When a Br atom (bonded to 3 F, and to O of the surface) of intact adsorbed BrF3 on hydroxyl-terminated α-Al2O3(0001) at a bridging OH coverage of 15.3 nm⁻² (surface coverage 0.73 nm⁻²) is calculated with r2SCAN on r2SCAN+rVV10 geometries (remark: less sure, as electrons probably drifted into a level that the hole pulls down), the q_Bader(Br) with the core hole (hole charge included) is 1.46 e and the Bader electrons gained by the adsorbate upon core-hole creation (overestimates the charge transfer) is 0.53.